Simulation summary

gas-phase reaction InH2(OiPr) → InH3 + Me2CO by ωB97M(2)//PBE0-D3(BJ) (remark: not checked against measurements) → reaction enthalpy at 298 K 88.6 kJ mol⁻¹
gas-phase reaction Ir(allyl)(cod) → Ir(cod) + allyl, cod: 1,5-cyclooctadiene by a collision-limit estimate on ωB97M(2)//PBE0-D3(BJ) (remark: not checked against measurements) → log10(k∞,max/s⁻¹) at 200 °C -24.9, log10(k∞,max/s⁻¹) at 300 °C -17.0, log10(k∞,max/s⁻¹) at 400 °C -11.5
electron-attachment-induced dissociation of gaseous YI into I⁻ and a neutral yttrium atom by CCSD(T)//ωB97X-D3(BJ) (remark: not checked against measurements; an atom's spin-orbit lowering may be too small) → thermochemical onset at 0 K 0.73 eV
an isolated pair of neutral Zn and Nb atoms, lowest electronic state found, head-on collision, by centre-of-mass energy by scalar-relativistic ωB97M-V (remark: not checked against measurements) → distance of closest approach at 1000 eV 0.608 Å, distance of closest approach at 3000 eV 0.430 Å
Al1 Ru1 [Pm-3m, no. 221], aluminum vacancy migration, matrix self-diffusion by DFT (r2SCAN) (remark: not checked against measurements; a structure wasn't relaxed in its final electronic state; activation energies built on it missed their lab check) → Em (3D) 3.33 eV
amorphous InGaZnO4, O atom (bonded to 2 In, 1 Ga and 1 Zn; 3.62 Å from the defect) at interstitial H (charge -1; as a hydroxyl; nearest metals Zn at 2.2 Å, Zn at 2.4 Å, In at 2.8 Å, Ga at 2.9 Å and Zn at 3.1 Å) by DFT (r2SCAN) (remark: not checked against measurements; a learned potential made the glass; metals trap two of the electrons, and in HSE06 such forms are almost never as stable as charge +1; includes a lasting rearrangement of the glass; without the cell's charged background, about 0.2 eV higher per unit of positive charge; with the core hole its sign may differ) → O 1s binding energy shift without final-state effects, relative to the O average in the defect-free film 0.36 eV, change in the atom's initial-state O 1s binding energy on introducing the defect -0.01 eV
reaction Co(cyclo[CCHCHCHCH])(CO)2* → Co(CO)2* + cyclo[CCHCHCHCH]* on Co/Si-terminated CoSi(100) by optB88-vdW//rev-vdW-DF2 (remark: the same calculation in rev-vdW-DF2 missed its lab check; the barrier may be far too high, as the path may not begin at the reactant's lowest pose; only an estimate, as no saddle converged) → activation energy from the adsorbed reactant 0.83 eV
amorphous SiO2 with 4.1 OH per 100 Å² of surface, bis(ethylcyclopentadienyl)ruthenium adsorbed on a full inhibitor layer of 1,3-diisopropylimidazol-2-ylidene (bound by IiPr + H* → C9H17N2*; 0.7 per nm²), 10 Pa gas pressure, 1.45 nm² cell by transition-state theory on optB88-vdW//r2SCAN+rVV10 (remark: not checked against measurements; one patch of a glass that a learned potential made; the slab has a lower form; with estimated vibrations) → log10(equilibrium coverage) of the molecularly adsorbed species at 250 °C, as a fraction of sites and with reactions neglected -4.0
clean (110) facet of Mo, Mo(CO)6 adsorbed on a full inhibitor layer of bis(dimethylamino)dimethylsilane (bound by SiMe2(NMe2)2 → SiC6H17N2* + ½ H2; 2.0 per nm²), 10 Pa gas pressure, 1.54 nm² cell by transition-state theory on rev-vdW-DF2//r2SCAN+rVV10 (remark: not checked against measurements; with estimated vibrations) → log10(equilibrium coverage) of the molecularly adsorbed species at 250 °C, as a fraction of sites and with reactions neglected -9.1
the aqueous cleavage of the Si-N bond of Si(NH2)2(OH)-NHSiH3 (a cluster model of silicon nitride) by HF, 3 further explicit waters, etchant at 1 mol/L, associative path by ωB97M-V/C-PCM//B3LYP-D4 (remark: this method missed its lab check) → ΔG‡ of TS4 measured from the separated reactants (Si–F bond-forming step, 25 °C) -4.7 kJ mol⁻¹, free energy of the adduct INT4 relative to the isolated reactants at 25 °C -59.0 kJ mol⁻¹, Gibbs free energy of the fifth intermediate (adduct) relative to the separated reactants at 25 °C -7.0 kJ mol⁻¹, Gibbs energy of the sixth transition state relative to the separated reactants (H transfer, 25 °C) 1.7 kJ/mol, ΔG(isolated reactants → adduct IM6) at 25 °C 4.7 kJ mol⁻¹, Gibbs free energy change from the separated reactants to the product complex at 25 °C -84.6 kJ mol⁻¹
one N2 molecule on free-standing graphene with a divacancy whose 4 rim atoms are replaced by O by rev-vdW-DF2 on r2SCAN+rVV10 geometries (remark: r2SCAN+rVV10 missed its lab check on the few such cases measured) → ΔE_ads in the physisorption well (negative when bound) -0.140 eV
a-In-Ga-O (cation ratio In:Ga = 1:2), metal with a share of the trapped electrons at interstitial H (charge -1; with two electrons trapped on metals) by LAK ΔSCF on r2SCAN geometries (remark: not checked against measurements; a learned potential made the glass; some sites may ionize in a larger cell; most sites include a lasting rearrangement of the glass; most sites are probably less stable than at charge +1) → 1σ scatter in ΔEB(In 3d) over 12 sites where the atom is In 0.40 eV